Calculated properties

We ran DFT (PBEsol) on rhombohedral Sc3PO7 [R3m] (remark: doubtful) and found that its effective mass of electrons is 5.66 m0.
We ran PET-OMat-S (machine-learned potential) on orthorhombic CuNi [Cmmm] (at 6 gigapascals) and found that its mean atomic volume is 10.9 Å³ per atom.
We ran DFT-LDA on tetragonal Pd2CaP2 [I4/mmm] and found that its DOS within ~0.2 eV of EF is 0.354 states/eV per atom.
When Mg2Ti3O8 [P63mc] (+0.75% uniaxial strain along [0001]) is calculated with DFT (PBEsol), the average Poisson strain is -0.136 %.